1. polar orthorhombic (Pca21) HfO2 with Se on 3.12% of the anion sites, stress-free, Hf32O62Se2 cell: LDA tr(ε^S)/3 (static, relative) 23.6, clamped static relative permittivity along a (long axis) 20.5, εb at fixed strain (static) 24.2, static dielectric constant parallel to the polarization axis c at constant strain 26.2
2. Ti-substituted Hf0.5Zr0.5O2 with the tetragonal P42/nmc structure and an Ti cation fraction of 12.5%, film constrained in plane to the (111) net of the polar phase, biaxially strained by -2%, own lowest-energy orientation, alloy modeled by one Hf14Zr14Ti4O64 SQS: r²SCAN+rVV10 (remark: this method missed its lab check; the tetragonal cell is distorted, and is tetragonal only on average; linear only in small fields) tr(ε^S)/3 (static, relative) 43.2, static ε^S33 in the film frame, fourfold axis at ~55° to the film normal 52.9, ε_min^S (static, smallest principal value) 19.3, ε2^S (static, ε1^S ≤ ε2^S ≤ ε3^S, principal values) 41.2, ε_max^S (static, largest principal value) 69.0
3. perovskite BaTiO3 with 3 La for Ba and 3 Al for Ti in 8 formula units, one quasi-random cell, stress-free, space group Cm, pseudocubic axes a ≤ b ≤ c, single domain at 0 K and fixed strain: LDA (remark: the same calculation in r2SCAN+rVV10 missed its lab check; functionals disagree over twofold along one direction; the cell is polar, so this may be a frozen ferroelectric's response) mean zero-frequency dielectric permittivity ε(0) 110, static relative permittivity along the a axis 52.9, static κ along the b axis 138, static dielectric constant along c 138
4. P/N co-substituted rutile TiO2 (1 Ti-site P and 1 O-site N per 16 f.u.), single-domain Cm phase, lowest-energy configuration sampled, clamped at its stress-free lattice, 0 K, parent rutile axes ordered a ≤ b: r²SCAN+rVV10 with PBEsol's Born charges and ε∞ (remark: this method missed its lab check; the rutile cell is partly reconstructed; the rutile cell can't hold a distortion that may lower it; the cell is polar, so this may be a frozen ferroelectric's response; undoped rutile TiO2 comes out much too soft) mean zero-frequency dielectric permittivity ε(0) 96.5, static relative permittivity along the a axis 66.3, static κ along the b axis 74.8, static dielectric constant along c 149